According to RPBE, cobalt aluminide (Pm-3m) (in uniaxial strain normal to (110), lateral lattice held) (remark: not checked against measurements; in r2SCAN an instability sets in before the peak) has an ideal strength with lateral strains fixed at zero (first peak in true stress) of 32.1 GPa and an engineering tensile strain at peak stress of 24 %.
At the RPBE level, NbAl3 (I4/mmm) (D022 structure, in uniaxial strain normal to (100), lateral lattice held) (remark: not checked against measurements; in r2SCAN an instability sets in before the peak) shows an ideal strength with lateral strains fixed at zero (first peak in true stress) of 27.0 GPa and an engineering tensile strain at peak stress of 24 %.